1. amorphous InGaZnO4 of low density (5.24 g/cm³), O atom (bonded to 1 In, 1 Ga and 1 Zn; to 1 In and 2 Ga without the defect; 3.10 Å from the defect) at an O vacancy holding two H (charge +2; as one H on metal and a hydroxyl; the missing O was bonded to 2 Ga and 1 Zn; nearest metals Ga at 1.7 Å, Ga at 1.9 Å, In at 4.0 Å, Ga at 4.0 Å and Zn at 4.2 Å): r²SCAN (remark: such values missed their lab check; a learned potential made the glass) ¹⁷O quadrupolar coupling constant C_Q -3.87 MHz, asymmetry parameter of the nuclear quadrupole interaction 0.77